First-principles data

Crystal	Symmetry	System	Method	Result
Ga3AlO6	R3, #146	+3% isotropic strain within the (0001) plane	GFN1-xTB (tight binding)	strain energy per atom 16.50 meV per atom; mean biaxial stress (tension positive) 8.187 GPa
SnSi7C8	P3m1, #156	-1.5% [11-20] uniaxial strain	SevenNet-l3i5 (machine-learned potential)	V/N 11 Å^3/atom
germanium selenide	-	ultrathin sheet, constrained to the GeTe lattice	GGA-PBE	effective mass of electrons 0.14 m_e
Th3Al2	P4/mbm, #127	-1.5% isotropic strain within the (001) plane	PET-MAD-S 1.6 (machine-learned potential)	strain energy per atom 0.746 meV per atom; mean biaxial stress (tension positive) -0.346 GPa